Calculated properties

Task: estimate the HSE06@PBE result for the AgGaSeTe (010) surface (#9) (12.9 Å slab).
Answer: EA 3.95 eV

Task: estimate the HSE06@PBE result for the HfSiO4 (010) surface (#65) (13.0 Å slab).
Answer: EA 5.04 eV

Q: What does RPBE give for the (010) surface of α-PbF2 (Pnma) (3.9 Å film)?
A: The EA is 2.10 eV.

Task: estimate the PBE0@PBE result for an isolated sheet of ZrPtS2Se2 (#6) (N = 2 layers) (remark: doubtful).
Answer: EA 4.41 eV

Task: estimate the PBE+D3(BJ) result for the ordered Ga0.5Al0.5P (11-20) surface (#156) (7.6 Å slab).
Answer: EA 3.84 eV

Q: What does rev-vdW-DF2 give for an isolated sheet of Sb2SeTe2 (#160) (N = 2 layers) (remark: doubtful)?
A: The EA is 4.40 eV.

Task: estimate the DFT-PBE result for the (11-20) surface of HgTiN2 (P3m1) (5.1 Å film).
Answer: EA 3.31 eV

Q: What does HSE06@PBE give for an isolated sheet of ordered In0.5Ga0.5Se (biaxially strained in-plane by +2%)?
A: The EA is 4.15 eV.

Q: What does HSEsol give for an isolated sheet of O1-NiO2 (N = 2 layers)?
A: The EA is 7.06 eV.

Q: What does DFT-PBEsol give for the AlTaO4 (100) surface (#12) (11.6 Å slab)?
A: The EA is 3.79 eV.

Q: What does DFT-PBE give for the (010) surface of BaSrF2I2 (P21/m) (6.8 Å film)?
A: The EA is 1.51 eV.

Q: What does DFT-PBE give for the InAlS3 (11-20) surface (#161) (6.4 Å slab)?
A: The EA is 4.94 eV.

Task: estimate the DFT (LDA) result for the ordered Si0.5Ge0.5 (0001) surface (#166) (6.5 Å layer with hydrogen surface passivation).
Answer: EA 3.73 eV

Task: estimate the rSCAN result for a (010)-oriented slab of ordered In0.5Ga0.5N (thickness: approx. 12 Å, indexing: ordered cell).
Answer: EA 4.52 eV

Task: estimate the DFT-HSE06 result for an isolated sheet of ordered PdTe0.5S1.5 (remark: doubtful: the step to a band edge, which was taken from another method's bands, may not hold here).
Answer: EA 3.85 eV

Q: What does PBE+D3 give for a sheet of CdI2-type MgI2 (P-3m1) (4 layers)?
A: The EA is 2.76 eV.